Computed values

We ran r2SCAN on an H atom (of a hydroxyl; nearest O at 0.984 and 1.83 Å; its O has Ga at 1.89 Å (which has 4 O), In at 2.25 Å (6 O)) at interstitial H (charge -1; as a hydroxyl; nearest metals Ga at 2.5 Å, In at 2.7 Å, In at 2.9 Å, In at 2.9 Å and Zn at 3.0 Å) in am-InGaZnO4 (remark: such values missed their lab check, which had only other elements; a learned potential made the glass; it may ionize in a larger cell; metals trap two of the electrons, and in HSE06 such forms are almost never as stable as charge +1; includes a lasting rearrangement of the glass) and found that its ²H quadrupole coupling constant C_Q is 0.233 MHz and its η (EFG) is 0.05.